Simulation summary

| Crystal | Symmetry | Functional | Smallest principal value of the phonon-limited resistivity tensor at 300 K [micro-ohm cm] | Mean spin polarization of the phonon-limited electrical conductivity [%] | Magnitude of the average transport spin polarization (electron–phonon scattering only) [%] | Maximum spin polarization of the phonon-limited current over all directions [%] |
|---|---|---|---|---|---|---|
| Mn3B4 (manganese boride) | Immm, #71 | DFT (PBEsol) | 28.51 | -36 | 36 | 54 |